Simulation summary

Compound & System & Functional & Remark & Result \\
\hline
bond cleavage in CH$_{3}$CHCH$_{2}$* yielding CH$_{2}$CHCH$_{2}$* and H* on the Co/Si-terminated (100) facet of CoSi decorated with Si adatoms at 15.4 nm⁻² & cell cross-section 1.17 nm^2 & harmonic transition-state theory on r2SCAN+rVV10//rev-vdW-DF2 & the same calculation in rev-vdW-DF2 missed its lab check on clean surfaces' barriers; the surface itself rearranges; the barrier may be too high, as the path starts above the reactants' lowest state; the layer rearranges into a higher form than its reference, and a lower one may exist; the slab's lower magnetic state isn't used & log10 k$_{f}$(200 °C) in s⁻¹ -4.3; log10 k$_{f}$(300 °C) in s⁻¹ -1.1; log10 k$_{f}$(400 °C) in s⁻¹ 1.1 \\
the reaction CHCHCCHCH* → CHCHCCH* + CH* on Mo(110) & - & harmonic transition-state theory on RPBE//rev-vdW-DF2 & - & log10 k$_{f}$(200 °C) in s⁻¹ 7.2; log10 k$_{f}$(300 °C) in s⁻¹ 8.2; log10 k$_{f}$(400 °C) in s⁻¹ 9.0; log10 of the reverse rate coefficient in s⁻¹ per surface site at 300 °C, for unit coverages of the reacting species 1.1 \\
splitting of chemisorbed SiCl$_{2}$F$_{2}$ into adsorbed SiCl$_{2}$F and a fluorine adatom on Si-terminated CoSi$_{2}$(111) & - & harmonic transition-state theory on rev-vdW-DF2 & this method missed its lab check on barriers & log10 k$_{f}$(200 °C) in s⁻¹ 0.7; log10 k$_{f}$(300 °C) in s⁻¹ 2.7; log10 k$_{f}$(400 °C) in s⁻¹ 4.1; log10 of the reverse rate coefficient in s⁻¹ per surface site at 300 °C, for unit coverages of the reacting species -1.5; log10 of the reaction probability per gas-surface collision at 300 °C -11.0 \\
reaction Ti(CH3CH(CH3)OH)(CH3CH(CH3)O)N* → Ti(CH3CH(CH3)O)N* + CH3CH(CH3)OH* on N/Ti-terminated TiN(100) & - & harmonic transition-state theory on r2SCAN+rVV10//rev-vdW-DF2 & the same calculation in rev-vdW-DF2 missed its lab check on barriers & log10 k$_{f}$(200 °C) in s⁻¹ 5.3; log10 k$_{f}$(300 °C) in s⁻¹ 6.5; log10 k$_{f}$(400 °C) in s⁻¹ 7.4 \\
the reaction cyclo[CH(SiI3)CHCHCHCH]* → (Cp)* + SiI3* on Si-terminated NiSi2(111) & - & harmonic transition-state theory on optB88-vdW//rev-vdW-DF2 & the same calculation in rev-vdW-DF2 missed its lab check on barriers; a lower path, on which other bonds change too, may exist & log10 k$_{f}$(200 °C) in s⁻¹ 0.1; log10 k$_{f}$(300 °C) in s⁻¹ 2.7; log10 k$_{f}$(400 °C) in s⁻¹ 4.5; log10 of the reverse rate coefficient in s⁻¹ per surface site at 300 °C, for unit coverages of the reacting species -2.5; log10 of the reaction probability per gas-surface collision at 300 °C -1.9 \\
reaction RhCp(CO)2* → Rh(cyclo[CCHCHCHCH])(CO)2* + H* on Rh(211) & - & harmonic transition-state theory on RPBE//rev-vdW-DF2 & a bond is so stretched that an adsorbate may be little more than its pieces; the barrier may be too low, as DFT didn't follow the whole path; it probably has a faster way to split & log10 k$_{f}$(200 °C) in s⁻¹ 7.6; log10 k$_{f}$(300 °C) in s⁻¹ 8.6; log10 k$_{f}$(400 °C) in s⁻¹ 9.3 \\
reaction (Cp)* → cyclo[CCHCHCHCH]* + H* on Ru/Si-terminated CsCl-type RuSi(110) & - & harmonic transition-state theory on r2SCAN+rVV10//rev-vdW-DF2 & the same calculation in rev-vdW-DF2 missed its lab check on barriers; the barrier may be too low, as DFT didn't follow the whole path & log10 k$_{f}$(200 °C) in s⁻¹ 2.9; log10 k$_{f}$(300 °C) in s⁻¹ 4.9; log10 k$_{f}$(400 °C) in s⁻¹ 6.2; log10 of the reverse rate coefficient in s⁻¹ per surface site at 300 °C, for unit coverages of the reacting species 5.8 \\
SiCl$_{2}$CH$_{3}$* → CH$_{3}$* + SiCl$_{2}$* on Ni(111) & - & harmonic transition-state theory on r2SCAN+rVV10//rev-vdW-DF2 & the same calculation in rev-vdW-DF2 missed its lab check on barriers & log10 k$_{f}$(200 °C) in s⁻¹ 3.8; log10 k$_{f}$(300 °C) in s⁻¹ 5.3; log10 k$_{f}$(400 °C) in s⁻¹ 6.3; log10 of the reverse rate coefficient in s⁻¹ per surface site at 300 °C, for unit coverages of the reacting species 6.5 \\
splitting of chemisorbed AlH$_{3}$F into adsorbed AlH$_{3}$ and a fluorine adatom on Al-terminated Al$_{3}$Ta(110) & - & harmonic transition-state theory on RPBE//rev-vdW-DF2 & only an estimate, as no saddle converged & log10 k$_{f}$(200 °C) in s⁻¹ 11.1; log10 k$_{f}$(300 °C) in s⁻¹ 11.5; log10 k$_{f}$(400 °C) in s⁻¹ 11.7; log10 of the reverse rate coefficient in s⁻¹ per surface site at 300 °C, for unit coverages of the reacting species 10.9 \\
the reaction CH3OH* → CH2OH* + H* on Pt(111) & - & harmonic transition-state theory on RPBE//rev-vdW-DF2 & - & log10 k$_{f}$(200 °C) in s⁻¹ 6.6; log10 k$_{f}$(300 °C) in s⁻¹ 7.7; log10 k$_{f}$(400 °C) in s⁻¹ 8.4; log10 of the reverse rate coefficient in s⁻¹ per surface site at 300 °C, for unit coverages of the reacting species 5.6; log10 of the reaction probability per gas-surface collision at 300 °C -9.2 \\
MoI* + H* → Mo* + HI* on tetragonal MoSi$_{2}$ (112), Si-terminated surface & - & harmonic transition-state theory on optB88-vdW//rev-vdW-DF2 & the same calculation in rev-vdW-DF2 missed its lab check on barriers & log10 of the forward rate constant in s⁻¹ at 200 °C, per site at unit coverages -13.7; log10 of the forward rate constant in s⁻¹ at 300 °C, per site at unit coverages -9.1; log10 of the forward rate constant in s⁻¹ at 400 °C, per site at unit coverages -5.8; log10 of the reverse rate coefficient in s⁻¹ per surface site at 300 °C, for unit coverages of the reacting species 12.1 \\
reaction Ru(dmbd)(CO)3* → Ru(CO)3* + dmbd* on Ru(0001) precovered with 0.6 dmbd per nm² & 1.59 nm² cell, dmbd: 2,3-dimethylbutadiene & harmonic transition-state theory on RPBE//rev-vdW-DF2 & a ligand is bound by another atom than usual; DFT didn't follow the whole path; may be too fast, as any rise to the separated fragments isn't counted & log10 k$_{f}$(200 °C) in s⁻¹ 0.7; log10 k$_{f}$(300 °C) in s⁻¹ 2.9; log10 k$_{f}$(400 °C) in s⁻¹ 4.4 \\